crystal, space group, system, theory, formation energy [eV]
YAu8Al4, #12, "neutral H_i, 26-atom simulation cell, with respect to the elemental phases", PET-MAD-S 1.6 (machine-learned potential), 0.9